Computed values

Compound  Symmetry  experimental value  Theory  Relative change in magnetic moment per unit volumetric strain, (dM/M)/(dV/V)  B [GPa]
Ti2Fe3Sn  P63/mmc  -  r2SCAN  1.54  123
CrRhAs2 (chromium rhodium arsenide)  Pmn2_1  -  r2SCAN  1.08  130
AgNiF4 (silver nickel fluoride)  P2_1/c  -  r²SCAN+U  0.14  92.2
MgIrO4 (magnesium iridium oxide)  P2_1/c  -  r2SCAN  1.10  167
Hf2MnCo6 intermetallic  Fmmm  -  r2SCAN  0.92  169
Fe3Sn7 intermetallic  Im-3m  -  r2SCAN  1.42  59.5
Mn3PdAl4 intermetallic  Pmmm  -  r2SCAN  1.14  107
Sc2TiSnC (scandium titanium tin carbide)  P4/mmm  -  r2SCAN  2.34  115
Mg2FeRh5B2 (magnesium iron rhodium boride)  P4/mbm  -  r2SCAN  0.46  198
Ni3Ti(PO4)4  Pm  -  r²SCAN+U  0.93  64.9
Mo4MnSiB2  I4/mcm  -  r2SCAN  1.58  265
Ba8As5 (barium arsenide)  C2/m  -  r²SCAN+rVV10  -0.56  14.4
Ba2SrAg  P212121  -  r2SCAN  0.31  13.3
Ti6ZnAl5 intermetallic  Cmmm  -  r2SCAN  2.69  114
Ba2YCu3O7 (barium yttrium copper oxide)  Pmmm  bulk modulus 103 GPa (oxygen-deficient O7-δ, high-pressure X-ray diffraction)  r2SCAN  0.66  121
V2PdN (vanadium palladium nitride)  Pmmn  -  r2SCAN  5.94  209
cubic SrVO3  Pm-3m  -  r²SCAN+U  0.94  196
Ag2AlF6 (silver aluminum fluoride)  P2_1/c  -  r2SCAN  0.06  39.9
Sc3MnRu2 intermetallic  P4/mmm  -  r2SCAN  0.65  108
La3In intermetallic  P6_3/mmc  -  r2SCAN  6.00  37.1
CuSn(PO4)2  P2_1/m  -  r2SCAN  0.08  35.3
Ba2YZrO6 (barium yttrium zirconium oxide)  C2/m  -  r2SCAN  0.50  122
Fe4GaGe3 (iron gallium germanide)  R3  -  r2SCAN  1.39  117
Ba3Pt2O9 (barium platinum oxide)  R-3c  -  r2SCAN  0.00  84.3
TiMnGe (titanium manganese germanide)  P-62m  -  r2SCAN  1.17  113
Mn2AuN  P21/m  -  r2SCAN  0.53  127
CrAu8 intermetallic  I4/mmm  -  r2SCAN  0.12  147
ScW4O12 (scandium tungsten oxide)  C2/m  -  r²SCAN+U  1.00  158
Ti5NbNi4 intermetallic  P4/mmm  -  r2SCAN  2.39  158
Ta2Co3Rh3 intermetallic  Pmmm  -  r2SCAN  1.67  227
SrLa(AsO4)2  I-4  -  r2SCAN  0.18  106
FeSiB  C2/m  -  r2SCAN  2.80  211